We ran DFT (r2SCAN) on the W-doped coincidence interface between Ru(0001) and Ti(0001) (one solute atom per 1.01 nm², matched at 16:13 surface cells, rotated by 13.9°, Ti strained by 2.2% and 2.2%) (remark: not checked against measurements; an idealized interface, with no sites tried inside the Ti; the conductor would break within itself first) and found that its solute segregation energy from a bulk Ru substitutional site to the Ti fracture surface (negative = favourable) is 2.91 eV.
When an O atom (in C2F3O2, which has no bond to the surface; bonded to C; accepting an H bond from N; one of 2 alike) of reacted CF3COOH (split into C2F3O2 (with no bond to the surface) and H (on N)) on β-Si3N4(0001) with 6.0 NH2 and 6.0 NH per nm² (coverage 0.67 per nm²) is calculated with HSE06 ΔSCF on r2SCAN+rVV10 geometries (remark: its lab check passed, but had no case like this; other products may be lower), the oxygen 1s ionisation energy referred to the adsorbate-free surface's vacuum level after calibration against a single measured line is 535.14 eV.